Calculated properties

1. antiperovskite Ti3InN, dilute Ca impurity: r²SCAN (remark: it replaces Ti; with a chemical potential of -0.16 eV for the replaced atom) enthalpy of solution from the pure element 0.92 eV
2. tantalum ruthenium antimonide TaRuSb (#216), Sb monovacancy (V_Sb), under the most favorable growth conditions for the defect: r2SCAN with HSE06 band edges (remark: further charges may be stable) midgap formation energy 4.96 eV
3. Cr0.5V0.5B (#63), chemically disordered alloy: r²SCAN avg. NN spacing (Cr–B) 2.20 angstrom, avg. NN spacing (V–B) 2.22 angstrom
4. manganese fluoride MnF3 (#15), (11-1)-oriented surface, outermost layer F, subsurface 2 F: r2SCAN+U tensile surface stress τ averaged over in-plane directions 0.1 N/m
5. diamond-cubic Ge, Zr_i migration, +2 charge state, unpaired electrons: 2: RPA+ on r2SCAN's orbitals (remark: r2SCAN's gap at that k-point is only 0.32 eV in one structure, and the RPA is unsure at small gaps) migration barrier in all three dimensions 1.68 eV
6. wurtzite AlN (P63mc), Be on Al's site next to Ge on Al's site: r²SCAN E_rel (lowest found at r = 4.37 Å, q = 0, zero at the nearest pair) 0.21 eV
7. cesium copper fluoride Cs2CuF6 (#139), (112)-oriented surface, outermost layer 2 F, subsurface Cs2CuF2: r²SCAN surface formation energy 0.18 J/m2
8. sodium silver fluoride NaAgF4 (#140), (100)-oriented surface, outermost layer 2 F, subsurface NaAg: r²SCAN calculated energy gap at the surface 1.84 eV